Simulation summary

Compound	Space group	System	Theory	Remark	Result
HfRuTi₂N₂	Pm, No. 6	-	PET-MAD-S 1.6 (machine-learned potential)	-	formation energy -1.12 eV atom⁻¹
CaMgPO₄F	C2/c, No. 15	-	r2SCAN+D3(BJ)	doubtful: it includes the strain energy of another functional's geometry	formation energy -3.32 eV atom⁻¹
Ca3MgF8	Immm	-	r2SCAN	-	mass density 2.830 g cm⁻³; average nearest-neighbor distance 2.099 angstrom; length of lattice vector a 6.858 angstrom; unit cell dimension b 7.118 angstrom; c 7.128 angstrom; average Ca-site bond length (6 nearest neighbors) 2.250 angstrom
AuCuCoSn	P3m1	at 10 GPa	HSEsol	-	V/N 15.4 A^3/atom